Task: estimate the r²SCAN result for MgAu₆Ga (P4/mmm, no. 123).
Answer: density of states at the Fermi level with spin-orbit coupling 0.36 per eV per atom